{"compound": "the aqueous conversion of [Ce(C6H15NO3)(H2O)5]³⁺ (capped square antiprismatic, doublet, ligand bound by 3 alcohol OH and 1 amine N, protonated at coordinated alcohol O ×3) to [Ce(C6H15NO3)(H2O)6]³⁺ (bicapped square antiprismatic, doublet, ligand bound by 3 alcohol OH and 1 amine N, protonated at coordinated alcohol O ×3)", "system": "balanced by liquid water; ligand, in any protonation state: triethanolamine", "method": "LC-ωPBE-D3(BJ)/SMD//B3LYP-D4 with no outer waters", "remark": "not checked against measurements", "Gibbs energy change under standard-state conditions at 25 °C [kJ mol⁻¹]": 22.5}
{"compound": "aqueous conversion of [Mg(C4H5O6)(H2O)5]⁺ (octahedral, singlet, ligand bound by 1 carboxyl O, protonated at alcohol O ×2 and carboxyl O) to [Mg(C4H5O6)(H2O)4]⁺ (octahedral, singlet, ligand bound by 1 alcohol OH and 1 carboxyl O, protonated at alcohol O, carboxyl O and coordinated alcohol O)", "system": "balanced by liquid water; ligand, in any protonation state: L-tartrate", "method": "ωB97M-V/SMD//B3LYP-D4 with 12 explicit outer waters and a learned potential's vibrations", "remark": "not checked against measurements; unsure by about 10 kJ/mol", "Gibbs energy change under standard-state conditions at 25 °C [kJ mol⁻¹]": 7.0}
{"compound": "aqueous conversion of [Zr(C4H2O4)(OH)2(H2O)2] (distorted octahedral, singlet, ligand bound by 2 carboxyl O) to [Zr(C4H2O4)(OH)2(H2O)3] (capped trigonal prismatic, singlet, ligand bound by 2 carboxyl O)", "system": "balanced by liquid water; ligand, in any protonation state: maleate", "method": "ωB97M-V/SMD//B3LYP-D4 with no outer waters", "remark": "not checked against measurements", "Gibbs energy change under standard-state conditions at 25 °C [kJ mol⁻¹]": 19.7}
{"compound": "the aqueous conversion of [Ti(C2H3O3)(OH)(H2O)4]²⁺ (octahedral, singlet, ligand bound by 1 alcohol O, protonated at carboxyl O) to [Ti(C2H3O3)(OH)(H2O)3]²⁺ (octahedral, singlet, ligand bound by 1 alcohol O and 1 carboxyl O, protonated at carboxyl O)", "system": "balanced by liquid water; ligand, in any protonation state: glycolate", "method": "PBE0-D3(BJ)/SMD//B3LYP-D4 with no outer waters", "remark": "not checked against measurements", "Gibbs energy change under standard-state conditions at 25 °C [kJ mol⁻¹]": 1.9}
{"compound": "aqueous conversion of [Co(C3H3O4)(H2O)5]²⁺ (octahedral, singlet, ligand bound by 1 carboxyl O, protonated at carboxyl O) to [Co(C3H4O4)(OH)(H2O)4]²⁺ (octahedral, quintet, ligand bound by 1 carboxyl O, protonated at carboxyl O ×2)", "system": "balanced by liquid water; ligand, in any protonation state: malonate", "method": "LC-ωPBE-D3(BJ)/SMD//B3LYP-D4 with no outer waters", "remark": "not checked against measurements", "Gibbs energy change under standard-state conditions at 25 °C [kJ mol⁻¹]": 33.5}
{"compound": "aqueous conversion of [Co(C6H15NO3)(H2O)2]²⁺ (octahedral, quartet, ligand bound by 3 alcohol OH and 1 amine N, protonated at coordinated alcohol O ×3) to [Co(C6H15NO3)(H2O)5]²⁺ (octahedral, quartet, ligand bound by 1 alcohol O, protonated at alcohol O ×2 and amine N)", "system": "balanced by liquid water; ligand, in any protonation state: triethanolamine", "method": "ωB97M-V/SMD//B3LYP-D4 with 12 explicit outer waters and a learned potential's vibrations", "remark": "not checked against measurements; unsure by about 10 kJ/mol", "Gibbs energy change under standard-state conditions at 25 °C [kJ mol⁻¹]": 15.0}
{"compound": "the aqueous conversion of [Ge(HPO4)(H2PO4)(OH)3(H2O)]²⁻ (octahedral, singlet, ligand bound by 2 phosphoryl O, protonated at phosphoryl O ×3) to [Ge(HPO4)(H2PO4)(OH)3]²⁻ (trigonal bipyramidal, singlet, ligand bound by 2 phosphoryl O, protonated at phosphoryl O ×3)", "system": "balanced by liquid water; ligand, in any protonation state: phosphate", "method": "ωB97M-V/SMD//B3LYP-D4 with no outer waters", "remark": "not checked against measurements", "Gibbs energy change under standard-state conditions at 25 °C [kJ mol⁻¹]": -12.2}
{"compound": "aqueous conversion of [SnI(H2O)5]⁺ (pentagonal pyramidal, singlet) to [SnI(H2O)3]⁺ (seesaw, singlet)", "system": "balanced with H2O(l)", "method": "LC-ωPBE-D3(BJ)/SMD//B3LYP-D4 with no outer waters", "remark": "not checked against measurements; a structure keeps a stray imaginary mode", "Gibbs energy change under standard-state conditions at 25 °C [kJ mol⁻¹]": -23.0}
{"compound": "aqueous conversion of [Zr(C2H3O3)(OH)(H2O)5]²⁺ (dodecahedral, singlet, ligand bound by 1 alcohol OH and 1 carboxyl O, protonated at coordinated alcohol O) to [Zr(C2H3O3)(OH)(H2O)4]²⁺ (pentagonal bipyramidal, singlet, ligand bound by 1 alcohol OH and 1 carboxyl O, protonated at coordinated alcohol O)", "system": "balanced by liquid water; ligand, in any protonation state: glycolate", "method": "LC-ωPBE-D3(BJ)/SMD//B3LYP-D4 with no outer waters", "remark": "not checked against measurements", "Gibbs energy change under standard-state conditions at 25 °C [kJ mol⁻¹]": -13.6}
{"compound": "aqueous conversion of [TaO(HPO4)(OH)3(H2O)]²⁻ (distorted octahedral, singlet, ligand bound by 1 phosphoryl O, protonated at phosphoryl O) to [TaO(HPO4)(OH)3]²⁻ (octahedral, singlet, ligand bound by 2 phosphoryl O, protonated at phosphoryl O)", "system": "balanced by liquid water; ligand, in any protonation state: phosphate", "method": "LC-ωPBE-D3(BJ)/SMD//B3LYP-D4 with no outer waters", "remark": "not checked against measurements", "Gibbs energy change under standard-state conditions at 25 °C [kJ mol⁻¹]": 5.7}
{"compound": "aqueous conversion of [Ce(C2H3O2)2(H2O)6]²⁺ (bicapped square antiprismatic, singlet, ligand bound by 4 carboxyl O) to [Ce(C2H3O2)2(H2O)5]²⁺ (capped square antiprismatic, singlet, ligand bound by 4 carboxyl O)", "system": "balanced by liquid water; ligand, in any protonation state: acetate", "method": "r²SCAN-D4/SMD//B3LYP-D4 with no outer waters", "remark": "not checked against measurements", "Gibbs energy change under standard-state conditions at 25 °C [kJ mol⁻¹]": -1.8}
{"compound": "the aqueous conversion of [VO(NH2OH)(H2O)4]²⁺ (distorted octahedral, doublet, ligand bound by 1 O on N, protonated at amine N) to [VO(NH2OH)(H2O)3]²⁺ (trigonal bipyramidal, doublet, ligand bound by 1 O on N, protonated at amine N)", "system": "balanced by liquid water; ligand, in any protonation state: hydroxylamine", "method": "ωB97M-V/SMD//B3LYP-D4 with no outer waters", "remark": "not checked against measurements", "Gibbs energy change under standard-state conditions at 25 °C [kJ mol⁻¹]": 12.4}